First-principles data

Si–Sn oxidation by HO₂⁻(aq) in SiGeSn modeled as the SiH₂(OH)-SnH₃ cluster, with 3 extra water molecules treated explicitly, 1 mol L⁻¹ etchant, oxidation via a multistep mechanism
functional: PBE0-D3(BJ)/SMD//B3LYP-D4
remark: this method missed its lab check
ΔG‡ at 25 °C (maximum rise in G from the reactants or any prior minimum): 39.3 kJ/mol
per-bond log10 TST rate (rate in s⁻¹) for 1 M etchant at T = 25 °C: 5.9

Si–C cleavage reaction of SiF₃-CH(SiH₃)₂ (a cluster modeling SiC or SiCO) with HF in water, 3 additional explicit H₂O, etchant at 1 mol L⁻¹, associative reaction path
functional: DLPNO-CCSD(T)/CBS//B3LYP-D4 plus ωB97M-V/SMD solvation
remark: this method missed its lab check
ΔG‡ at 25 °C (maximum rise in G from the reactants or any prior minimum): 161.9 kJ/mol
per-bond log10 TST rate (rate in s⁻¹) for 1 M etchant at T = 25 °C: -15.6

F⁻-mediated Ge–Ge scission of GeH(SiH₃)₂-GeH₃ (a cluster representing SiGe) in aqueous medium, 3 more waters included explicitly, 1 mol dm⁻³ etchant, proceeds directly with no adduct
functional: PBE0-D3(BJ)/SMD//B3LYP-D4
remark: this method missed its lab check; ωB97M-V's barriers for Ge and SiGe are far above those from measured etch rates
ΔG‡ at 25 °C (maximum rise in G from the reactants or any prior minimum): 169.7 kJ/mol
per-bond log10 TST rate (rate in s⁻¹) for 1 M etchant at T = 25 °C: -16.9

aqueous cleavage of the Ge-Ge bond of Ge(OGeH3)3-GeH3 (a cluster model of germanium under its native oxide) by water, in neat water with 3 additional explicit waters, associative route
functional: PBE0-D3(BJ)/SMD//B3LYP-D4
remark: this method missed its lab check; ωB97M-V's barriers for Ge and SiGe are far above those from measured etch rates
ΔG‡ at 25 °C (maximum rise in G from the reactants or any prior minimum): 150.2 kJ/mol
per-bond log10 TST rate (rate in s⁻¹) in water alone at T = 25 °C: -13.5

Ge–Sn oxidation by HO₂⁻(aq) in GeSn modeled as the GeH₂(OH)-SnH₃ cluster, one-step oxidation pathway at c_etchant = 1 M, model with 3 additional explicit H₂O
functional: LC-ωPBE-D3(BJ)/SMD//B3LYP-D4
remark: this method missed its lab check
ΔG‡ at 25 °C (maximum rise in G from the reactants or any prior minimum): 92.7 kJ/mol
per-bond log10 TST rate (rate in s⁻¹) for 1 M etchant at T = 25 °C: -3.4

aqueous cleavage of the Ti-N bond of Ti(OH)3-NHTi(OH)3 (a cluster model of the oxidised surface of a nitride of Ti) by NH2OH (by its O), explicit solvation by 3 further H2O, 1 mol dm⁻³ etchant, mechanism in which the metal first coordinates the new ligand
functional: r²SCAN-D4/SMD//B3LYP-D4
remark: this method missed its lab check; rough, as its top isn't a saddle; the metal has fewer neighbors than in many solids, so may react far more easily than its film; the metal may hold too few waters; ωB97M-V's barriers on metals are below measured ones; forms with a further bridge, which can be much lower, were left out
ΔG‡ at 25 °C (maximum rise in G from the reactants or any prior minimum): 31.7 kJ/mol
per-bond log10 TST rate (rate in s⁻¹) for 1 M etchant at T = 25 °C: 7.2

Si–O bond cleavage in SiH₂(OSiH₃)–OSiH₃ (HSQ cluster model) by H₃PO₄ in aqueous solution, 3 additional explicit H₂O, etchant at 1 mol L⁻¹, associative reaction path
functional: LC-ωPBE-D3(BJ)/SMD//B3LYP-D4
remark: this method missed its lab check
ΔG‡ at 25 °C (maximum rise in G from the reactants or any prior minimum): 67.0 kJ/mol
per-bond log10 TST rate (rate in s⁻¹) for 1 M etchant at T = 25 °C: 1.1

aqueous-phase Ge–Si bond scission by OH⁻ in the Ge(OSiH₃)₂(SiH₃)-SiH₃ model cluster for SiGe under native oxide, plus 3 explicit H2O, etchant conc. 1 M, proceeding associatively on a path other than the lowest found
functional: ωB97M-V/SMD//B3LYP-D4
remark: this method missed its lab check; ωB97M-V's barriers for Ge and SiGe are far above those from measured etch rates
ΔG‡ at 25 °C (maximum rise in G from the reactants or any prior minimum): 74.6 kJ/mol

the aqueous oxidation of the Si-As bond of Si(OH)3-AsH2 (a cluster model of arsenic-doped silicon) by HO2⁻, 3 further explicit waters, etchant at 1 mol/L, multistep oxidation
functional: PBE0-D3(BJ)/SMD//B3LYP-D4
remark: this method missed its lab check
ΔG‡ at 25 °C (maximum rise in G from the reactants or any prior minimum): 43.2 kJ/mol
per-bond log10 TST rate (rate in s⁻¹) for 1 M etchant at T = 25 °C: 5.2

aqueous oxidation of the Si-P bond of SiH2(OH)-PH2 (a cluster model of phosphorus-doped silicon) by H2O2, with 3 extra water molecules treated explicitly, 1 mol L⁻¹ etchant, oxidation via a multistep mechanism
functional: r²SCAN-D4/SMD//B3LYP-D4
remark: this method missed its lab check; leaves out a competing branch in which the oxidant splits
ΔG‡ at 25 °C (maximum rise in G from the reactants or any prior minimum): 69.3 kJ/mol
per-bond log10 TST rate (rate in s⁻¹) for 1 M etchant at T = 25 °C: 0.7

the aqueous cleavage of the Si-N bond of SiF3-N(SiH3)2 (a cluster model of silicon nitride) by HF2⁻, 3 further explicit waters, etchant at 1 mol/L, an alternative to the lowest path found, associative path
functional: ωB97M-V/SMD//B3LYP-D4
remark: this method missed its lab check; rough, as a constrained structure stands in for a saddle; ωB97M-V's Si-N barriers are far below those from measured etch rates
ΔG‡ at 25 °C (maximum rise in G from the reactants or any prior minimum): 34.4 kJ/mol

reaction SiH₂(OH)-SiH₂OH + H2O (Si-Si cleavage, aqueous, Si cluster model), +3 explicit H2O, pure H2O, associative, not the lowest path found
functional: DLPNO-CCSD(T)/CBS//B3LYP-D4 plus ωB97M-V/SMD solvation
remark: this method missed its lab check
ΔG‡ at 25 °C (maximum rise in G from the reactants or any prior minimum): 126.2 kJ/mol

the aqueous cleavage of the Hf-O bond of Hf(OH)3-OTi(OH)3 (a cluster model of doped or mixed HfO2) by HF with H3O⁺, 3 further explicit waters, etchant at 1 mol/L, its parts already together, a path on which the metal first binds the new group
functional: PBE0-D3(BJ)/SMD//B3LYP-D4
remark: this method missed its lab check; rough, as its top isn't a saddle; the metal has fewer neighbors than in many solids, so may react far more easily than its film; the metal may hold too few waters; ωB97M-V's barriers on metals are below measured ones; forms with a further bridge, which can be much lower, were left out
ΔG‡ at 25 °C (maximum rise in G from the reactants or any prior minimum): 60.5 kJ/mol
lg(k/s⁻¹) per bond from Eyring theory at 25 °C and c(preassociated etchant) = 1 mol/L: 2.2

aqueous Si–N hydrolysis assisted by H₃PO₄ at the Si(OH)-NH corner site of a Si₄(NH)₆ cage cluster model of silicon nitride with the remaining corners capped by H, 3 additional explicit H₂O, etchant at 1 mol L⁻¹, associative reaction path
functional: r²SCAN-D4/SMD//B3LYP-D4
remark: this method missed its lab check; ωB97M-V's Si-N barriers are far below those from measured etch rates
ΔG‡ at 25 °C (maximum rise in G from the reactants or any prior minimum): 52.7 kJ/mol
per-bond log10 TST rate (rate in s⁻¹) for 1 M etchant at T = 25 °C: 3.6

aqueous-phase scission of the Si-O linkage by HF₂⁻ in the Si(CH₃)₃-OSiH₃ cluster representing an organosilicate low-κ dielectric, 3 additional explicit H₂O, etchant at 1 mol L⁻¹, associative reaction path
functional: LC-ωPBE-D3(BJ)/SMD//B3LYP-D4
remark: this method missed its lab check
ΔG‡ at 25 °C (maximum rise in G from the reactants or any prior minimum): 91.2 kJ/mol
per-bond log10 TST rate (rate in s⁻¹) for 1 M etchant at T = 25 °C: -3.2

acid hydrolysis of the Sn–O bond in the SnO₂ cluster model Sn(OH)₃-OSn(OH)₃ by aqueous H₃O⁺, hydrolysis reaction, 3 additional explicit waters, etchant concentration 1 mol/L
functional: LC-ωPBE-D3(BJ)/SMD//B3LYP-D4
remark: this method missed its lab check; the metal has fewer neighbors than in many solids, so may react far more easily than its film; the metal may hold too few waters; ωB97M-V's barriers on metals are below measured ones; forms with a further bridge, which can be much lower, were left out
ΔG‡ at 25 °C (maximum rise in G from the reactants or any prior minimum): 48.4 kJ/mol
per-bond log10 TST rate (rate in s⁻¹) for 1 M etchant at T = 25 °C: 4.3